When an In atom (neighbours O at 2.10, 2.14, 2.20, 2.28, 2.29 and 2.32 Å; nearest metal Zn at 3.01 Å; 3.93 Å from the defect) at an O vacancy (charge +1; the missing O was bonded to 1 In, 1 Ga and 2 Zn; nearest metals Ga at 1.9 Å, Zn at 2.3 Å, In at 2.4 Å, Zn at 2.4 Å and In at 3.6 Å) in amorphous InGaZnO4 (a-InGaZnO4) is calculated with HSE06 on r²SCAN geometries (remark: not checked against measurements; a learned potential made the glass; it may ionize in a larger cell; this method's Ga and In couplings were 30 to 70% too small in two measured radicals; the isotropic part lacks core polarization; this form is never the stable one in HSE06), the isotropic hyperfine constant A_iso of ¹¹⁵In is 76.5 MHz, the smallest-magnitude eigenvalue of the In-115 hyperfine matrix is 74.4 MHz, the principal ¹¹⁵In hyperfine coupling constant of intermediate magnitude is 74.6 MHz and the strongest principal hyperfine coupling to the indium-115 nucleus is 80.4 MHz.